DFT results

[DFT-r2SCAN] GaN–a-La0.8Ga0.2O1.5 interface (remark: a learned potential made the glass): insulator density = 5.896 g/cm³, insulator's optical permittivity = 4.000
[DFT-r2SCAN] GaN–a-Mg0.7Ti0.3O0.95N0.24 interface (remark: a learned potential made the glass): insulator density = 3.171 g/cm³, insulator's optical permittivity = 3.933
[DFT-r2SCAN] Ge–a-Hf0.9Y0.1O1.95 interface (remark: a learned potential made the glass; this method failed its lab check): insulator density = 8.477 g/cm³, insulator's optical permittivity = 4.051
[DFT-r2SCAN] Si–a-HfO2 interface (remark: a learned potential made the glass; this method failed its lab check): insulator density = 8.912 g/cm³, insulator's optical permittivity = 4.128